DFT results

crystal & symmetry & method & result \\
\hline
trigonal TbHoO2(CN2) & P3m1, #156 & r2SCAN meta-GGA & electron mass (in the ab plane) 0.61 m_e; electron mass (along c) 1.3 m_e \\
tetragonal Na5HgF8 & I-4, #82 & r2SCAN meta-GGA & electron mass (in the ab plane) 23 m_e \\
monoclinic PbBr3 & C2/m, #12 & r2SCAN+rVV10 & electron mass (at 8° from [10−1]) 0.84 m_e; electron mass (along b) 2.8 m_e; electron mass (at 6° from [101]) 39 m_e \\
monoclinic CaTiGe2O7 & C2, #5 & r2SCAN meta-GGA & electron mass (at 23° from the normal to the ab plane) 3.8 m_e; electron mass (at 8° from [10−1]) 5.8 m_e; electron mass (along b) 12 m_e \\
triclinic BaBi15Ti12O48 & P1, #1 & r2SCAN meta-GGA & electron mass (along a) 8.3 m_e \\
monoclinic SrIBr2 & C2/m, #12 & r2SCAN+rVV10 & electron mass (at 28° from the normal to the ab plane) 5.9 m_e; electron mass (along b) 7.5 m_e; electron mass (at 9° from [10−1]) 17 m_e \\
hexagonal Zn7V3O12(SO4)(OH)3 & P63mc, #186 & r2SCAN meta-GGA & electron mass (along c) 3.5 m_e \\
orthorhombic CuZrTiO5 & P212121, #19 & r2SCAN meta-GGA & electron mass (along b) 4.4 m_e; electron mass (along a) 5.3 m_e; electron mass (along c) 44 m_e \\
monoclinic Ba2CoSi2O7 & - & r2SCAN+U & electron mass (at 8° from c) 11 m_e; electron mass (at 8° from the normal to the bc plane) 22 m_e; electron mass (along b) 38 m_e \\
monoclinic Hg(SeH)Br & Cm, #8 & r2SCAN+rVV10 & electron mass (along b) 0.17 m_e; electron mass (at 16° from the normal to the bc plane) 0.21 m_e; electron mass (at 16° from c) 0.84 m_e \\
CsTlRe2O8 & P-3m1 & r2SCAN+rVV10 & electron mass (in the ab plane) 2.6 m_e; electron mass (along c) 2.5 m_e \\
Sr2SnTe3 & Immm & r2SCAN+rVV10 & electron mass (along b) 0.054 m_e; electron mass (along a) 1.4 m_e; electron mass (along c) 12 m_e \\